Calculated properties

crystal  space group  system  method  remark  result
β-Si₃N₄  -  H interstitial defect complexed with a P substitutional on Si, q = -1, S = 1/2, approximately C1 symmetry  r²SCAN on HSE06 geometries  this charge is never the stable one  net spin on all the H atoms 0.00 electrons; net spin on all the N atoms 0.32 electrons; net spin on all the P atoms 0.59 electrons; net spin on all the Si atoms 0.10 electrons
hafnon (HfSiO₄)  -  H interstitial defect, q = 0, S = 1/2, approximately C2 symmetry  DD-PBE0 on HSE06 geometries  this charge is never the stable one  net spin on all the H atoms 0.60 electrons; net spin on all the Hf atoms 0.01 electrons; net spin on all the O atoms 0.39 electrons; net spin on all the Si atoms 0.00 electrons
periclase (MgO)  -  H interstitial defect complexed with a Mg monovacancy, net charge +1, S = 1 spin state, roughly Cs-symmetric  HSE06  HSE06, which gave the structure, may spread the hole too far  net spin on all the H atoms 0.00 electrons; net spin on all the Mg atoms -0.04 electrons; net spin on all the O atoms 2.04 electrons
rutile TiO₂  P4₂/mnm, No. 136  H interstitial defect, q = 0, S = 1/2, approximately C1 symmetry  PBEsol on HSE06 geometries  -  net spin on all the H atoms 0.00 electrons; net spin on all the O atoms 0.03 electrons; net spin on all the Ti atoms 0.97 electrons
monoclinic HfO₂  -  H interstitial defect complexed with a La substitutional on Hf, q = +1, S = 1/2, approximately C1 symmetry  DD-PBE0 on HSE06 geometries  -  net spin on all the H atoms 0.00 electrons; net spin on all the Hf atoms -0.03 electrons; net spin on all the La atoms 0.03 electrons; net spin on all the O atoms 1.00 electrons
diamond cubic Si  Fd3̄m, No. 227  H interstitial defect, 0 charge state, S = 1/2, near-D3d symmetry  r²SCAN on HSE06 geometries  this charge is never the stable one; probably depends on the cell's size  net spin on all the H atoms 0.06 electrons; net spin on all the Si atoms 0.94 electrons
bixbyite In₂O₃  -  H interstitial defect complexed with an In monovacancy, q = -1, S = 1/2, 6-fold coordinated In site with a mean O–In distance of 2.19 Å, approximate C1 symmetry  HSE06  this charge is never the stable one  net spin on all the H atoms 0.00 electrons; net spin on all the In atoms -0.02 electrons; net spin on all the O atoms 1.02 electrons
sinoite (Si₂N₂O)  -  H interstitial defect complexed with antisite O on the N sublattice, q = +1, S = 1/2, approximately C1 symmetry  HSE06  this charge is never the stable one  net spin on all the H atoms 0.85 electrons; net spin on all the N atoms 0.09 electrons; net spin on all the O atoms 0.06 electrons; net spin on all the Si atoms 0.00 electrons
ZrHfO₄  Pc, No. 7  H interstitial defect, polar orthorhombic polymorph, (001) planes occupied alternately by hafnium and zirconium, defect with net charge 0, electron spin 1/2 and symmetry close to C1  r²SCAN on HSE06 geometries  this charge is never the stable one  net spin on all the H atoms 0.20 electrons; net spin on all the Hf atoms 0.09 electrons; net spin on all the O atoms 0.27 electrons; net spin on all the Zr atoms 0.43 electrons
α-quartz SiO₂  -  H interstitial defect complexed with a N substitutional on O, q = -1, S = 1/2, approximately C1 symmetry  r²SCAN on HSE06 geometries  this charge is never the stable one  net spin on all the H atoms 0.27 electrons; net spin on all the N atoms 0.08 electrons; net spin on all the O atoms 0.34 electrons; net spin on all the Si atoms 0.31 electrons
zincite (ZnO)  -  H interstitial defect complexed with a Zn monovacancy, net charge +1, S = 1 spin state, roughly Cs-symmetric  PBEsol on HSE06 geometries  -  net spin on all the H atoms 0.00 electrons; net spin on all the O atoms 1.70 electrons; net spin on all the Zn atoms 0.31 electrons
monoclinic ZrO₂  -  native O interstitial complexed with a H interstitial defect, q = 0, S = 1/2, approximately C1 symmetry  DD-PBE0 on HSE06 geometries  this charge is never the stable one  net spin on all the H atoms 0.00 electrons; net spin on all the O atoms 1.02 electrons; net spin on all the Zr atoms -0.02 electrons